Calculated properties

crystal  system  theory  remark  reaction barrier measured from the adsorbed reactant [eV]
reaction Al(Me-amd)(CH3)* → Al(CH3)* + Me-amd* on Ru(10-11)  Me-amd: N,N'-dimethylacetamidinate  optB88-vdW//rev-vdW-DF2  the same calculation in rev-vdW-DF2 missed its lab check  0.34
reaction Mo(CH2CHCH2)Cp(CO)2* → Mo(cyclo[CCHCHCHCH])(CH2CHCH2)(CO)2* + H* on Mo(110) precovered with 4.6 H per nm²  periodic surface cell of 1.75 square nanometres  r2SCAN+rVV10//rev-vdW-DF2  the same calculation in rev-vdW-DF2 missed its lab check on clean surfaces' barriers; a bond is so stretched that an adsorbate may be little more than its pieces; an adsorbed state may be short-lived; the barrier may be far too high, as the path may not begin at the reactant's lowest pose  1.14